Relaxed structures from a DFT study of Cl substituting for Co at the coincidence interface of B20 CoSi(001) with bcc Ta(110)

They can include metastable forms and reference structures, such as a clean host or a free molecule. Learned potentials proposed many of the starting structures, and made any amorphous part.

A periodic cell (ClCo71Si72Ta60), relaxed in r2SCAN with the first 39 atoms held:
204
Lattice="8.7644 0 0 -4.3822 13.1466 0 -0.8282 -0.6811 22.8936" pbc="T T T"
Ta 6.814 1.23 19.333
Ta 3.39 11.872 19.344
Ta 4.036 1.223 19.433
Ta 3.067 3.836 19.439
Ta -1.591 9.248 19.395
Ta 0.177 3.867 19.543
Ta 2.211 6.533 19.49
Ta -0.606 6.578 19.518
Ta 4.35 9.303 19.473
Ta -2.513 11.923 19.539
Ta 1.364 9.167 19.638
Ta 0.454 11.748 19.551
Ta 1.081 1.313 19.651
Ta 6.048 3.891 19.733
Ta 5.11 6.6 19.804
Co 3.717 -0.098 21.542
Co -0.499 -0.012 21.451
Si -1.279 2.252 21.52
Si 2.817 10.682 21.502
Si -1.36 10.786 21.539
Si 2.891 2.192 21.569
Co 3.928 4.419 21.622
Co 3.657 8.494 21.63
Co -0.564 8.584 21.593
Co -0.596 4.449 21.699
Si 6.008 -0.083 21.807
Si -1.608 6.481 21.771
Si 2.978 6.429 21.852
Si -2.849 8.643 21.866
Si 1.578 -0.127 22.225
Co 5.139 2.089 22.169
Si 1.641 4.307 22.166
Co -3.723 10.828 22.197
Co 0.769 2.182 22.435
Si 5.997 4.259 22.443
Co 0.708 6.452 22.447
Si 1.542 8.58 22.363
Co 0.722 10.879 22.38
Co 5.092 6.525 22.614
Co 8.105 1.85 0.704
Co -0.683 10.576 0.744
Si -4.166 12.855 0.732
Co 3.759 1.866 0.763
Co 3.742 10.61 0.786
Si 0.231 12.841 0.821
Si 0.238 4.09 0.906
Si 4.652 4.056 0.855
Co 3.733 6.161 0.939
Si 0.204 8.457 0.901
Co -0.653 6.242 0.952
Si 4.606 8.471 0.974
Si 5.993 1.866 1.546
Si 1.596 1.88 1.615
Si -2.798 10.647 1.573
Si 1.58 10.658 1.631
Co -1.931 12.785 1.64
Co 2.494 4.01 1.749
Co 6.84 4.007 1.739
Si 1.589 6.25 1.709
Co 2.487 12.79 1.681
Si 5.976 6.259 1.777
Co -1.905 8.415 1.811
Co 2.447 8.404 1.758
Co 0.274 0.568 2.928
Co 4.66 0.572 2.943
Si -0.592 2.69 3.019
Si 3.801 2.695 3.037
Co 0.278 4.93 3.048
Co 4.66 4.916 3.045
Co 0.271 9.35 3.009
Co 4.652 9.355 3.028
Si -0.612 11.482 2.99
Si 3.786 11.49 3.005
Si -0.597 7.095 3.118
Si 3.773 7.082 3.102
Si 2.418 0.525 3.804
Si 6.803 0.53 3.809
Co 5.93 2.747 3.904
Co 1.544 2.751 3.897
Si 2.421 4.879 3.894
Si 6.804 4.872 3.901
Si -1.982 9.289 3.878
Si 2.402 9.281 3.868
Co -2.841 11.536 3.868
Co 1.534 11.536 3.874
Co 1.546 7.125 3.951
Co 5.914 7.122 3.964
Co -0.65 10.614 5.145
Co 3.726 10.612 5.148
Co -0.651 1.847 5.171
Co 3.733 1.838 5.179
Co -0.652 6.203 5.225
Co 3.729 6.199 5.229
Si 0.218 8.45 5.242
Si 4.593 8.458 5.244
Si -4.163 12.85 5.185
Si 0.231 12.866 5.191
Si 0.23 4.065 5.271
Si 4.607 4.055 5.278
Si 1.605 1.91 6.041
Si 5.981 1.891 6.049
Si -2.806 10.654 6.002
Si 1.586 10.65 6.007
Co -1.918 12.82 6.048
Co 6.843 4.023 6.141
Si 5.97 6.24 6.094
Si 1.591 6.255 6.092
Co -1.928 8.38 6.091
Co 2.47 8.407 6.111
Co 2.469 12.798 6.051
Co 2.464 4.014 6.152
Co 0.279 0.616 7.29
Co 0.291 9.314 7.329
Si -0.581 11.503 7.313
Co 4.652 0.584 7.354
Co 0.269 4.947 7.419
Co 4.666 4.929 7.425
Co 4.626 9.335 7.371
Si 3.727 11.437 7.432
Si -0.585 2.748 7.473
Si 3.764 2.698 7.521
Si -0.611 7.052 7.497
Si 3.779 7.077 7.456
Si -1.998 9.265 8.15
Si 2.465 0.538 8.197
Si 6.798 0.508 8.191
Si 2.472 9.363 8.245
Co -2.879 11.51 8.165
Co 1.528 11.537 8.22
Co 5.913 2.715 8.316
Si -1.944 4.889 8.327
Si 2.385 4.874 8.312
Co 1.538 7.118 8.302
Co 5.937 7.121 8.322
Co 1.534 2.756 8.379
Co -0.643 10.586 9.345
Si 0.314 -0.156 9.406
Co -0.642 1.837 9.586
Co 3.732 6.192 9.586
Si 0.173 8.404 9.646
Si 4.56 8.402 9.693
Co 3.735 1.755 9.755
Si 4.586 4.01 9.76
Co -0.641 6.158 9.828
Si 0.236 12.767 9.872
Si 0.24 4.023 10.186
Si 1.34 10.5 10.238
Si -2.614 10.57 10.218
Co 2.377 8.483 10.323
Co -2.019 12.649 10.273
Co 2.559 12.674 10.31
Si 6.04 1.718 10.416
Co -1.938 8.51 10.429
Si 1.503 1.71 10.482
Co 2.509 4.015 10.543
Co 6.701 3.961 10.46
Si 1.691 6.318 10.478
Si 5.873 6.255 10.471
Cl 3.883 11.075 10.975
Ta -0.597 10.533 12.234
Ta 0.117 -0.011 12.338
Ta -0.822 2.572 12.414
Ta 4.15 5.252 12.353
Ta 0.335 7.834 12.355
Ta 3.022 0.12 12.478
Ta 5.842 0.07 12.528
Ta 4.976 2.738 12.502
Ta 3.256 7.777 12.502
Ta -1.643 5.195 12.563
Ta 2.315 10.381 12.57
Ta 2.113 2.711 12.69
Ta 1.142 5.204 12.658
Ta -2.602 7.768 12.653
Ta -3.366 10.383 12.698
Ta 1.052 1.287 14.814
Ta 4.013 1.312 14.831
Ta 6.91 1.319 14.809
Ta 1.339 9.127 14.831
Ta -1.541 9.209 14.84
Ta -2.424 11.839 14.819
Ta 0.473 11.778 14.773
Ta 3.409 11.831 14.808
Ta 0.158 3.916 14.909
Ta 6.031 3.938 14.899
Ta 3.149 3.971 14.918
Ta 2.223 6.55 14.908
Ta 5.139 6.525 14.898
Ta -0.677 6.57 14.867
Ta 4.258 9.152 14.901
Ta 0.066 0.005 17.121
Ta 2.957 -0.041 17.127
Ta 5.849 -0.032 17.076
Ta -0.523 10.523 17.126
Ta -0.858 2.602 17.153
Ta 2.064 2.579 17.184
Ta 5.012 2.644 17.214
Ta 1.198 5.249 17.197
Ta -2.607 7.835 17.213
Ta 0.326 7.897 17.199
Ta 3.25 7.872 17.216
Ta -3.442 10.512 17.161
Ta 2.363 10.476 17.155
Ta -1.709 5.218 17.267
Ta 4.163 5.282 17.271

A periodic cell (ClCo71Si72Ta60), relaxed in r2SCAN with the first 39 atoms held:
204
Lattice="8.7644 0 0 -4.3822 13.1466 0 -0.8282 -0.6811 22.8936" pbc="T T T"
Ta 6.814 1.23 19.333
Ta 3.39 11.872 19.344
Ta 4.036 1.223 19.433
Ta 3.067 3.836 19.439
Ta -1.591 9.248 19.395
Ta 0.177 3.867 19.543
Ta 2.211 6.533 19.49
Ta -0.606 6.578 19.518
Ta 4.35 9.303 19.473
Ta -2.513 11.923 19.539
Ta 1.364 9.167 19.638
Ta 0.454 11.748 19.551
Ta 1.081 1.313 19.651
Ta 6.048 3.891 19.733
Ta 5.11 6.6 19.804
Co 3.717 -0.098 21.542
Co -0.499 -0.012 21.451
Si -1.279 2.252 21.52
Si 2.817 10.682 21.502
Si -1.36 10.786 21.539
Si 2.891 2.192 21.569
Co 3.928 4.419 21.622
Co 3.657 8.494 21.63
Co -0.564 8.584 21.593
Co -0.596 4.449 21.699
Si 6.008 -0.083 21.807
Si -1.608 6.481 21.771
Si 2.978 6.429 21.852
Si -2.849 8.643 21.866
Si 1.578 -0.127 22.225
Co 5.139 2.089 22.169
Si 1.641 4.307 22.166
Co -3.723 10.828 22.197
Co 0.769 2.182 22.435
Si 5.997 4.259 22.443
Co 0.708 6.452 22.447
Si 1.542 8.58 22.363
Co 0.722 10.879 22.38
Co 5.092 6.525 22.614
Co 8.103 1.86 0.705
Co -0.686 10.585 0.742
Si -4.167 12.865 0.729
Co 3.756 1.875 0.764
Co 3.74 10.618 0.785
Si 0.23 12.85 0.818
Si 0.236 4.098 0.907
Si 4.65 4.065 0.855
Co 3.73 6.169 0.939
Si 0.203 8.464 0.898
Co -0.656 6.249 0.952
Si 4.606 8.478 0.971
Si 5.992 1.881 1.545
Si 1.594 1.895 1.615
Si -2.8 10.661 1.57
Si 1.579 10.671 1.627
Co -1.934 12.802 1.638
Co 2.488 4.024 1.748
Co 6.837 4.021 1.743
Si 1.586 6.262 1.71
Co 2.484 12.806 1.675
Si 5.975 6.272 1.778
Co -1.906 8.428 1.805
Co 2.445 8.417 1.754
Co 0.268 0.59 2.923
Co 4.654 0.595 2.938
Si -0.597 2.71 3.024
Si 3.794 2.716 3.036
Co 0.271 4.948 3.05
Co 4.655 4.934 3.044
Co 0.266 9.368 3
Co 4.651 9.374 3.02
Si -0.615 11.501 2.981
Si 3.782 11.511 2.997
Si -0.6 7.112 3.116
Si 3.77 7.102 3.097
Si 2.412 0.552 3.801
Si 6.799 0.555 3.805
Co 1.536 2.777 3.903
Co 5.924 2.771 3.905
Si 2.416 4.904 3.893
Si 6.8 4.898 3.905
Co 1.54 7.148 3.948
Si -1.981 9.314 3.867
Si 2.398 9.308 3.855
Co -2.847 11.564 3.857
Co 1.527 11.561 3.861
Co 5.914 7.15 3.958
Co -0.652 10.645 5.135
Co 3.719 10.646 5.135
Co -0.654 1.873 5.181
Co 3.712 1.873 5.18
Co -0.654 6.233 5.231
Co 3.718 6.238 5.222
Si 0.211 8.48 5.235
Si 4.591 8.489 5.231
Si -4.166 12.886 5.185
Si 0.217 12.894 5.177
Si 0.221 4.095 5.28
Si 4.595 4.087 5.266
Si 5.97 1.925 6.04
Si -2.799 10.682 5.971
Si 1.58 10.686 5.991
Co 2.457 12.834 6.041
Co -1.93 12.858 6.036
Si 1.579 1.934 6.054
Co 6.841 4.059 6.145
Si 1.587 6.289 6.098
Si 5.979 6.298 6.094
Co -1.922 8.416 6.092
Co 2.456 8.445 6.083
Co 2.445 4.049 6.157
Co 0.264 0.618 7.335
Co 4.633 0.615 7.323
Co 0.282 9.363 7.323
Co 4.653 9.39 7.314
Si -0.594 11.535 7.314
Co 0.252 4.987 7.439
Co 4.653 5.016 7.367
Si 3.751 11.494 7.38
Si 3.719 2.741 7.515
Si -0.595 2.764 7.482
Si -0.627 7.102 7.521
Si 3.804 7.18 7.456
Co -2.857 11.546 8.12
Si 6.777 0.545 8.178
Si 2.406 0.567 8.199
Si -1.983 9.297 8.169
Si 2.436 9.354 8.188
Co 1.531 11.582 8.181
Co 5.895 2.734 8.275
Si -1.951 4.934 8.319
Si 2.374 4.948 8.312
Co 1.536 7.194 8.283
Co 5.919 7.21 8.371
Co 1.486 2.842 8.459
Co -0.652 10.645 9.371
Si 4.613 4.185 9.495
Si -4.16 12.801 9.527
Co -0.677 1.791 9.571
Co 3.727 1.776 9.631
Co 3.725 6.314 9.568
Co 3.755 10.604 9.61
Si 0.214 8.508 9.664
Co -0.673 6.206 9.823
Si 0.23 12.826 9.752
Si 0.136 4.027 10.129
Si -2.755 10.625 10.165
Si 4.638 8.521 10.251
Co 2.357 8.613 10.349
Si 1.411 10.679 10.262
Co -1.98 12.656 10.265
Co 2.509 12.708 10.342
Si 5.985 1.729 10.407
Si 1.416 1.582 10.5
Co 6.604 3.973 10.459
Si 5.867 6.261 10.483
Si 1.663 6.495 10.462
Co -1.84 8.57 10.47
Cl 2.988 3.872 11.336
Ta -0.588 10.471 12.207
Ta 0.061 -0.173 12.301
Ta -0.796 2.483 12.354
Ta 0.336 7.828 12.392
Ta 3.026 -0.019 12.49
Ta 5.871 -0.015 12.492
Ta 1.2 5.143 12.546
Ta 3.265 7.743 12.505
Ta -3.5 10.31 12.522
Ta 2.464 10.412 12.492
Ta 5.02 2.651 12.589
Ta -1.566 5.164 12.56
Ta 4.365 5.308 12.584
Ta -2.58 7.753 12.644
Ta 2.045 2.45 12.894
Ta 6.912 1.266 14.804
Ta 1.386 9.11 14.794
Ta -1.502 9.165 14.813
Ta -2.435 11.732 14.788
Ta 0.47 11.713 14.756
Ta 3.402 11.776 14.763
Ta 1.011 1.155 14.916
Ta 4.025 1.24 14.866
Ta 0.205 3.867 14.871
Ta 6.083 3.904 14.92
Ta -0.637 6.538 14.878
Ta 2.248 6.515 14.89
Ta 4.285 9.145 14.859
Ta 3.182 3.923 15.021
Ta 5.202 6.527 14.96
Ta 2.963 -0.081 17.13
Ta 5.843 -0.065 17.081
Ta 0.055 -0.041 17.125
Ta -0.839 2.582 17.146
Ta -3.437 10.479 17.139
Ta -0.516 10.487 17.113
Ta 2.369 10.455 17.142
Ta 2.067 2.549 17.216
Ta 5.026 2.617 17.23
Ta 1.211 5.232 17.187
Ta -2.589 7.826 17.22
Ta 0.351 7.882 17.196
Ta 3.262 7.86 17.214
Ta -1.687 5.201 17.27
Ta 4.178 5.269 17.297

A periodic cell (ClCo71Si72Ta60), relaxed in r2SCAN with the first 39 atoms held:
204
Lattice="8.7644 0 0 -4.3822 13.1466 0 -0.8282 -0.6811 22.8936" pbc="T T T"
Ta 6.814 1.23 19.333
Ta 3.39 11.872 19.344
Ta 4.036 1.223 19.433
Ta 3.067 3.836 19.439
Ta -1.591 9.248 19.395
Ta 0.177 3.867 19.543
Ta 2.211 6.533 19.49
Ta -0.606 6.578 19.518
Ta 4.35 9.303 19.473
Ta -2.513 11.923 19.539
Ta 1.364 9.167 19.638
Ta 0.454 11.748 19.551
Ta 1.081 1.313 19.651
Ta 6.048 3.891 19.733
Ta 5.11 6.6 19.804
Co 3.717 -0.098 21.542
Co -0.499 -0.012 21.451
Si -1.279 2.252 21.52
Si 2.817 10.682 21.502
Si -1.36 10.786 21.539
Si 2.891 2.192 21.569
Co 3.928 4.419 21.622
Co 3.657 8.494 21.63
Co -0.564 8.584 21.593
Co -0.596 4.449 21.699
Si 6.008 -0.083 21.807
Si -1.608 6.481 21.771
Si 2.978 6.429 21.852
Si -2.849 8.643 21.866
Si 1.578 -0.127 22.225
Co 5.139 2.089 22.169
Si 1.641 4.307 22.166
Co -3.723 10.828 22.197
Co 0.769 2.182 22.435
Si 5.997 4.259 22.443
Co 0.708 6.452 22.447
Si 1.542 8.58 22.363
Co 0.722 10.879 22.38
Co 5.092 6.525 22.614
Co 8.107 1.869 0.704
Co -0.682 10.591 0.743
Si -4.164 12.872 0.726
Co 3.76 1.884 0.761
Co 3.744 10.623 0.784
Si 0.234 12.857 0.815
Si 0.241 4.112 0.905
Si 4.654 4.078 0.853
Co 3.732 6.183 0.943
Si 0.206 8.472 0.902
Co -0.654 6.26 0.954
Si 4.61 8.486 0.974
Si 5.996 1.897 1.539
Si 1.599 1.91 1.612
Si -2.796 10.671 1.571
Si 1.583 10.68 1.628
Co -1.931 12.811 1.633
Co 2.49 4.046 1.744
Co 6.841 4.044 1.742
Si 1.59 6.284 1.713
Co 2.489 12.816 1.671
Si 5.98 6.295 1.783
Co -1.903 8.444 1.811
Co 2.448 8.433 1.759
Co 0.272 0.605 2.913
Co 4.661 0.609 2.928
Si -0.59 2.732 3.009
Si 3.802 2.739 3.02
Co 0.275 4.976 3.045
Co 4.66 4.962 3.039
Co 0.273 9.385 3.007
Co 4.659 9.388 3.026
Si -0.611 11.513 2.979
Si 3.79 11.523 2.996
Si -0.593 7.14 3.123
Si 3.778 7.129 3.107
Si 2.417 0.572 3.786
Si 6.806 0.577 3.791
Co 1.539 2.805 3.885
Co 5.931 2.805 3.883
Si 2.424 4.943 3.887
Si 6.809 4.938 3.901
Si -1.976 9.335 3.882
Si 2.411 9.328 3.867
Co -2.838 11.579 3.857
Co 1.536 11.573 3.857
Co 1.546 7.183 3.955
Co 5.92 7.185 3.973
Co 3.727 1.905 5.149
Co -0.647 10.664 5.143
Co 3.743 10.666 5.141
Co -0.641 1.907 5.161
Co -0.655 6.281 5.244
Co 3.731 6.279 5.24
Si -4.159 12.908 5.165
Si 0.224 12.911 5.151
Si 0.232 4.147 5.266
Si 4.614 4.143 5.257
Si 0.219 8.511 5.262
Si 4.606 8.521 5.266
Si 1.596 1.974 6.023
Si 5.988 1.97 6.002
Si -2.793 10.713 6
Si 1.6 10.701 5.983
Co -1.925 12.873 6.015
Co 2.475 12.857 6.01
Co 2.452 4.122 6.121
Co 6.84 4.117 6.135
Si 1.592 6.348 6.11
Si 5.979 6.351 6.123
Co -1.915 8.472 6.145
Co 2.473 8.48 6.116
Co 0.263 0.642 7.3
Co 4.653 0.66 7.261
Si -0.597 11.555 7.309
Si -0.586 2.82 7.409
Si 3.776 2.811 7.392
Co 4.668 5.041 7.412
Co 0.258 5.054 7.435
Co 0.297 9.41 7.357
Co 4.667 9.436 7.369
Si 3.786 11.531 7.407
Si 3.81 7.21 7.499
Si -0.615 7.175 7.551
Si 2.388 0.593 8.136
Si 6.804 0.6 8.11
Co 1.589 11.572 8.128
Si 2.473 9.4 8.25
Co -2.834 11.64 8.201
Co 5.897 2.813 8.259
Co 1.521 2.872 8.278
Si -1.952 4.991 8.319
Si 2.41 4.998 8.284
Co 1.554 7.24 8.332
Si -2.003 9.404 8.265
Co 5.923 7.274 8.402
Si 4.673 -0.252 9.403
Co 3.658 1.816 9.444
Co -0.626 10.776 9.418
Si 0.248 -0.227 9.542
Co -0.641 1.9 9.476
Co 3.759 6.323 9.62
Si 4.583 4.118 9.695
Si 0.219 8.581 9.703
Co 3.818 10.691 9.726
Co -0.643 6.281 9.815
Si 0.212 4.149 9.985
Si 4.669 8.594 10.191
Si 6.111 1.814 10.348
Si 1.436 10.806 10.292
Co 2.459 12.833 10.265
Si 1.372 1.963 10.387
Co 6.712 3.997 10.434
Co 2.49 4.079 10.446
Co 2.347 8.653 10.414
Si -2.559 11.141 10.41
Si 5.898 6.276 10.47
Si 1.711 6.404 10.48
Co -1.839 8.663 10.5
Cl 3.776 1.135 11.512
Ta 0.023 -0.252 12.207
Ta -0.487 10.247 12.222
Ta 4.175 5.153 12.336
Ta -0.713 2.505 12.362
Ta 0.367 7.709 12.401
Ta 5.884 -0.08 12.504
Ta 3.286 7.675 12.504
Ta -3.506 10.202 12.506
Ta 2.491 10.361 12.515
Ta 5.189 2.738 12.616
Ta 1.206 5.077 12.589
Ta -1.59 5.151 12.551
Ta -2.573 7.693 12.632
Ta 2.158 2.523 12.729
Ta -1.645 12.609 12.754
Ta 1.069 1.156 14.806
Ta 6.934 1.242 14.777
Ta -1.509 9.062 14.839
Ta 1.381 9.065 14.813
Ta 0.46 11.672 14.76
Ta 3.369 11.733 14.776
Ta 4.025 1.202 14.917
Ta 0.227 3.824 14.878
Ta 3.175 3.882 14.909
Ta 6.099 3.895 14.93
Ta -0.643 6.472 14.889
Ta 2.245 6.471 14.895
Ta 5.158 6.455 14.893
Ta 4.267 9.069 14.872
Ta -2.52 11.621 14.959
Ta 5.843 -0.079 17.081
Ta 0.05 -0.034 17.107
Ta -0.836 2.557 17.138
Ta 2.363 10.434 17.149
Ta -0.507 10.463 17.121
Ta 2.959 -0.085 17.173
Ta 2.076 2.538 17.182
Ta 5.021 2.6 17.22
Ta 1.219 5.207 17.193
Ta -2.595 7.783 17.213
Ta 0.344 7.848 17.202
Ta 3.261 7.83 17.215
Ta -3.456 10.449 17.173
Ta -1.69 5.172 17.272
Ta 4.172 5.241 17.265

A periodic cell (Co72Si72Ta60), relaxed in r2SCAN with the first 39 atoms held:
204
Lattice="8.7644 0 0 -4.3822 13.1466 0 -0.8282 -0.6811 22.8936" pbc="T T T"
Ta 6.814 1.23 19.333
Ta 3.39 11.872 19.344
Ta 4.036 1.223 19.433
Ta 3.067 3.836 19.439
Ta -1.591 9.248 19.395
Ta 0.177 3.867 19.543
Ta 2.211 6.533 19.49
Ta -0.606 6.578 19.518
Ta 4.35 9.303 19.473
Ta -2.513 11.923 19.539
Ta 1.364 9.167 19.638
Ta 0.454 11.748 19.551
Ta 1.081 1.313 19.651
Ta 6.048 3.891 19.733
Ta 5.11 6.6 19.804
Co 3.717 -0.098 21.542
Co -0.499 -0.012 21.451
Si -1.279 2.252 21.52
Si 2.817 10.682 21.502
Si -1.36 10.786 21.539
Si 2.891 2.192 21.569
Co 3.928 4.419 21.622
Co 3.657 8.494 21.63
Co -0.564 8.584 21.593
Co -0.596 4.449 21.699
Si 6.008 -0.083 21.807
Si -1.608 6.481 21.771
Si 2.978 6.429 21.852
Si -2.849 8.643 21.866
Si 1.578 -0.127 22.225
Co 5.139 2.089 22.169
Si 1.641 4.307 22.166
Co -3.723 10.828 22.197
Co 0.769 2.182 22.435
Si 5.997 4.259 22.443
Co 0.708 6.452 22.447
Si 1.542 8.58 22.363
Co 0.722 10.879 22.38
Co 5.092 6.525 22.614
Co 8.107 1.863 0.707
Co -0.681 10.586 0.747
Si -4.163 12.866 0.732
Co 3.762 1.879 0.765
Co 3.744 10.618 0.788
Si 0.235 12.852 0.82
Si 0.243 4.106 0.909
Si 4.657 4.073 0.857
Co 3.735 6.178 0.945
Si 0.207 8.468 0.906
Co -0.651 6.255 0.956
Si 4.612 8.483 0.979
Si 5.998 1.888 1.547
Si 1.6 1.901 1.616
Si -2.795 10.664 1.578
Si 1.584 10.674 1.634
Co -1.928 12.802 1.641
Co 6.844 4.034 1.747
Si 1.593 6.276 1.718
Co 2.49 12.806 1.682
Co 2.494 4.035 1.752
Si 5.983 6.286 1.786
Co -1.901 8.434 1.819
Co 2.451 8.426 1.766
Co 0.274 0.593 2.923
Co 4.665 0.598 2.939
Si -0.587 2.719 3.021
Si 3.807 2.727 3.03
Co 4.666 4.951 3.047
Co 0.276 9.376 3.017
Co 4.66 9.379 3.037
Si -0.608 11.503 2.993
Si 3.789 11.512 3.01
Co 0.282 4.964 3.053
Si -0.588 7.127 3.131
Si 3.782 7.117 3.114
Si 2.419 0.558 3.795
Si 6.809 0.561 3.809
Co 1.542 2.789 3.895
Co 5.937 2.789 3.898
Si 2.428 4.926 3.898
Si 6.816 4.92 3.911
Si -1.972 9.321 3.892
Si 2.41 9.317 3.88
Co -2.84 11.563 3.869
Co 1.539 11.561 3.875
Co 1.551 7.169 3.966
Co 5.925 7.169 3.981
Co -0.637 1.887 5.176
Co 3.732 1.888 5.161
Co 3.739 6.26 5.248
Co -0.642 10.649 5.159
Co 3.735 10.652 5.162
Si -4.163 12.891 5.185
Si 0.229 12.895 5.172
Si 0.238 4.12 5.282
Si 4.626 4.126 5.266
Co -0.644 6.257 5.252
Si 0.225 8.495 5.274
Si 4.608 8.503 5.275
Si 5.999 1.944 6.025
Si 1.592 1.953 6.038
Si -2.789 10.69 6.008
Si 1.597 10.698 6.023
Co -1.925 12.848 6.012
Co 2.457 4.093 6.137
Si 1.606 6.322 6.12
Si 5.992 6.325 6.129
Co 2.477 8.461 6.132
Co 2.473 12.84 6.053
Co 6.86 4.086 6.154
Co -1.907 8.445 6.151
Co 0.261 0.621 7.328
Co 4.68 0.622 7.286
Si -0.584 11.553 7.345
Si 3.811 2.794 7.37
Co 0.286 5.022 7.442
Co 4.694 5.016 7.422
Co 0.301 9.389 7.371
Co 4.665 9.417 7.377
Si 3.767 11.516 7.431
Si -0.577 2.783 7.478
Si 3.82 7.181 7.511
Si -0.598 7.135 7.563
Si 2.405 0.557 8.112
Si 6.793 0.581 8.195
Co -2.829 11.609 8.194
Co 1.546 11.601 8.211
Co 1.513 2.837 8.34
Co 5.943 2.795 8.271
Si 2.425 4.936 8.323
Si -1.919 4.968 8.336
Co 1.569 7.193 8.346
Si -1.987 9.366 8.254
Si 2.46 9.383 8.25
Co 5.938 7.241 8.411
Co 3.689 1.801 9.338
Co -0.626 10.722 9.438
Si 0.274 -0.278 9.561
Co -0.6 1.833 9.6
Co 3.785 6.268 9.626
Si 4.635 4.081 9.706
Si 0.24 8.538 9.708
Co 3.813 10.656 9.705
Si 4.549 -0.268 9.772
Co -0.581 6.202 9.846
Si 0.288 4.035 10.128
Si 4.688 8.56 10.186
Si 1.447 10.745 10.303
Si -2.613 10.953 10.345
Co 2.497 12.783 10.329
Si 1.568 1.73 10.435
Si 5.999 1.79 10.382
Co 2.374 8.61 10.403
Co 2.583 3.95 10.514
Co 6.744 3.972 10.462
Si 5.942 6.252 10.482
Si 1.752 6.37 10.498
Co -1.819 8.624 10.503
Co 3.826 1.425 11.495
Ta -0.059 -0.232 12.244
Ta -0.522 10.28 12.229
Ta 5.707 -0.05 12.445
Ta -0.706 2.496 12.361
Ta 4.151 5.227 12.351
Ta 0.362 7.727 12.402
Ta -1.676 12.727 12.381
Ta 3.276 7.716 12.522
Ta -3.531 10.213 12.514
Ta 2.462 10.369 12.536
Ta 1.207 5.136 12.631
Ta -1.567 5.183 12.576
Ta -2.59 7.709 12.646
Ta 5.25 2.868 12.659
Ta 2.118 2.578 12.777
Ta 3.989 1.199 14.718
Ta 6.894 1.253 14.739
Ta 0.433 11.688 14.741
Ta 1.03 1.161 14.795
Ta -1.528 9.117 14.838
Ta 1.366 9.088 14.822
Ta -2.48 11.683 14.805
Ta 3.357 11.757 14.767
Ta 0.228 3.842 14.895
Ta 3.181 3.913 14.944
Ta -0.65 6.509 14.914
Ta 2.243 6.501 14.925
Ta 5.149 6.481 14.911
Ta 4.264 9.108 14.886
Ta 6.118 3.927 14.984
Ta 2.955 -0.074 17.101
Ta 5.831 -0.061 17.056
Ta 0.047 -0.037 17.091
Ta -0.843 2.554 17.143
Ta -0.529 10.492 17.113
Ta 2.358 10.46 17.147
Ta 2.069 2.533 17.184
Ta 5.006 2.585 17.196
Ta 1.217 5.208 17.2
Ta -2.604 7.808 17.213
Ta 3.258 7.849 17.222
Ta 0.34 7.873 17.212
Ta -3.446 10.484 17.15
Ta -1.686 5.187 17.288
Ta 4.178 5.246 17.282
